Calculations on Ga₂Ni₃Sr [#191] with r2SCAN yield a total magnetic moment per atom of 0.00 μB per atom. Calculations on CrZrB₄ [#65] with PBE yield a total magnetic moment per atom of 0.00 μB per atom. Calculations on AgRb₃Te₂ [#167] with r2SCAN yield a total magnetic moment per atom of 0.00 μB per atom. Calculations on NbLu₂LiO₆ [#31] with r2SCAN yield a total magnetic moment per atom of 0.00 μB per atom. Calculations on elpasolite BiKRb₂F₆ with PBE yield a total magnetic moment per atom of 0.00 μB per atom. With r2SCAN, we obtain for PdThLu [#62] a total magnetic moment per atom of 0.00 μB per atom. Calculations on ZnRh₂Co [#225] with r2SCAN yield a total magnetic moment per atom of 0.96 μB per atom. Calculations on GeSe·2H₂O [#36] with r2SCAN+D4 yield a total magnetic moment per atom of 0.00 μB per atom. Calculations on TiMgSrO₄ [#82] with r2SCANh yield a total magnetic moment per atom of 0.00 μB per atom. Calculations on FeTiI4 [P-3m1] with r2SCAN+U yield a total magnetic moment per atom of 0.00 μB per atom. Calculations on Fe₄Zr₃Ge₄ [#71] with r2SCAN yield a total magnetic moment per atom of 0.00 μB per atom. Calculations on Rb2Na4Te3 [I4/mmm] with r2SCAN yield a total magnetic moment per atom of 0.00 μB per atom. With r2SCAN+rVV10, we obtain for Al₄CuP₃S₂ [#119] a total magnetic moment per atom of 0.00 μB per atom. With HSEsol, we obtain for AlCd₂LiS₄ [#164] a total magnetic moment per atom of 0.00 μB per atom. Calculations on Pb₂Pd₃Te [#63] with r2SCAN yield a total magnetic moment per atom of 0.00 μB per atom. With HSE06+D3, we obtain for Nb₄O₅I₁₀ [#3] a total magnetic moment per atom of 0.00 μB per atom. With r2SCAN+U, we obtain for Ba4MnO5 [Pmmn] a total magnetic moment per atom of 0.00 μB per atom. Calculations on 1T-SiTe₂ with r2SCAN+D4 yield a total magnetic moment per atom of 0.00 μB per atom. Calculations on ScY₂As₂ [#127] with PBE yield a total magnetic moment per atom of 0.00 μB per atom. With r2SCAN+rVV10, we obtain for PbCsI₃ [#63] a total magnetic moment per atom of 0.00 μB per atom. With r2SCAN, we obtain for UNSe [#166] (remark: the magnetic order is undecided) a total magnetic moment per atom of 0.00 μB per atom. With r2SCAN, we obtain for LaEu2UN4 [Fmm2] a total magnetic moment per atom of 1.86 μB per atom. With r2SCAN, we obtain for La₃GeC [#123] a total magnetic moment per atom of 0.20 μB per atom. Calculations on ZrCuSiAs-type ZnLaAsO with r2SCAN yield a total magnetic moment per atom of 0.00 μB per atom. Calculations on YbNaRb₂F₆ [#225] with HSE06 yield a total magnetic moment per atom of 0.10 μB per atom. Calculations on C₄O₂S₄ [#14] with HSE06+D3 yield a total magnetic moment per atom of 0.00 μB per atom. With r2SCAN, we obtain for BaCrCoP2 [I-4m2] (remark: the magnetic order is undecided) a total magnetic moment per atom of 0.22 μB per atom. Calculations on CsLiZnSe2 [I-4m2] with r2SCAN yield a total magnetic moment per atom of 0.00 μB per atom. With r2SCAN, we obtain for GaOs₆B₃ [#187] a total magnetic moment per atom of 0.00 μB per atom. With r2SCAN+rVV10, we obtain for BiCs₂Cl₆ [#225] a total magnetic moment per atom of 0.00 μB per atom. Calculations on CoKO₂ [#129] with r2SCAN+U+rVV10 yield a total magnetic moment per atom of 0.00 μB per atom. With r2SCAN, we obtain for Ge3N4 [I-43d] a total magnetic moment per atom of 0.00 μB per atom.